{"formula": "Al5Bi2AsSe3", "sg": "No. 25", "xc": "MS1", "CBM effective mass [m₀]": 0.17}
{"formula": "Fr2Ag3Au3S4", "sg": "No. 2", "xc": "r2SCAN", "CBM effective mass [m₀]": 0.40}
{"formula": "Na4H2O2BrCl", "sg": "No. 6", "xc": "r2SCAN", "CBM effective mass [m₀]": 0.41}
{"formula": "Al3AsSb2", "sg": "P3m1", "xc": "HSE06", "CBM effective mass [m₀]": 0.13}
{"formula": "ScGa2Cu3O6", "sg": "No. 12", "xc": "PBEsol", "remark": "doubtful: it relaxed to a cell whose proportions differ from the given one's by over 8%", "CBM effective mass [m₀]": 0.57}
{"formula": "Al8P7As", "sg": "No. 216", "xc": "AM05", "CBM effective mass [m₀]": 0.31}
{"formula": "InGaS2", "sg": "No. 160", "xc": "r²SCAN+D3(BJ)", "CBM effective mass [m₀]": 0.20}
{"formula": "Li2BaTe2", "sg": "No. 139", "xc": "rSCAN", "remark": "doubtful", "CBM effective mass [m₀]": 0.43}